DFT results

| formula | space group | system | theory | remark | surface energy [J/m²] |
|---|---|---|---|---|---|
| Ni2GeO4 | No. 227 | (2 1 0) surface plane | r2SCAN+U | - | 1.81 |
| Ba3SbI3 | No. 221 | (1 0 0) surface plane | r2SCAN | perhaps lowered by a distortion | 0.30 |